1. Y<sub>3</sub>Sc<sub>2</sub>In<sub>2</sub>N<sub>7</sub> (Imm2), Sn<sub>In</sub> (site 2 of 2), 1 in every 4 substituted: DFT-HSE06 calculated maximum gap around the Fermi energy 1.551 eV, calculated energy separation between the highest filled and lowest empty states 0.000 eV
2. LaSc<sub>2</sub>Ga<sub>4</sub> (Immm): vdW-DF2 density of states N(E) averaged over approximately E<sub>F</sub> ± 0.2 eV 0.620 states/eV per atom
3. ScFe<sub>6</sub>Ge<sub>6</sub>(10-11) (P6/mmm), 3.8 Å slab: DFT-PBEsol (remark: not the ground state) surface formation energy 1.65 J m-2
4. V<sub>2</sub>IrC (R3m): DFT-PBEsol elastic stiffness constant C<sub>13</sub> 183.8 GPa, elastic stiffness constant C<sub>33</sub> 569.0 GPa, elastic stiffness constant C<sub>44</sub> 138.2 GPa, Poisson's ratio ν<sub>H</sub> in the Hill approximation 0.277, aggregate compressional wave velocity V<sub>P</sub> 6.657 km/s, speed of sound (shear waves, polycrystal) 3.695 km/s
5. Lu2Te3 (R-3), (11-20) surface, 11.0 Å film: optB88-vdW E<sub>vac</sub> − E<sub>VBM</sub> 5.67 eV
6. Mn5Si3-type Y<sub>5</sub>Si<sub>3</sub>, Ti<sub>Y</sub> (15-fold site), 1 in every 20 substituted: DFT-PBEsol cell length a 8.332 Å, c 6.239 Å, doped-site bond distance d<sub>avg</sub>, averaged over the 15 nearest neighbours 3.380 Å, ΔV<sub>atom</sub>/V<sub>atom</sub> -1.910 %
7. PbSnS<sub>2</sub> (C2/m), neutral V<sub>S</sub> (site 4 of 4), pure-element reservoirs, 48-atom supercell: DFT-PBEsol defect formation enthalpy ΔH<sub>f</sub> 1.99 eV
8. Ag<sub>2</sub>CuAl<sub>2</sub> (R3m): DFT-PBEsol bulk modulus 113 GPa